First-principles data

r2SCAN, with independent particles predicts that CaNi4O6 in Cmcm has a k_film(193 nm) of 0.77 and a real part of the film's complex refractive index at 193 nm of 1.64.

r2SCAN, with independent particles gives HfCuAu in I4mm a k_film(193 nm) of 1.89 and a real part of the film's complex refractive index at 193 nm of 1.64.

r2SCAN, with independent particles gives PdCu4 in P42/m a k_film(193 nm) of 1.62 and a real part of the film's complex refractive index at 193 nm of 1.13.

r2SCAN with the gap of HSE06, with independent particles predicts that ScAlCO in P63mc has a k_film(193 nm) of 0.96 and a real part of the film's complex refractive index at 193 nm of 2.72.

r2SCAN, with independent particles gives B2 ScZn in Pm-3m a k_film(193 nm) of 2.88, a real part of the film's complex refractive index at 193 nm of 1.37 and a thickness giving an optical density (OD) of 3 at a wavelength of 193 nm of 38 nm.

r2SCAN, with independent particles predicts that A15 V3Pt in Pm-3n has a k_film(193 nm) of 2.36, a real part of the film's complex refractive index at 193 nm of 1.40 and a thickness giving an optical density (OD) of 3 at a wavelength of 193 nm of 46 nm.

r2SCAN+rVV10, with independent particles gives Ba4Au3Ga in Pmm2 a k_film(193 nm) of 1.37 and a real part of the film's complex refractive index at 193 nm of 0.93.

r2SCAN, with independent particles gives Pr2Pd12As7 in P-3 a k_film(193 nm) of 1.83 and a real part of the film's complex refractive index at 193 nm of 1.80.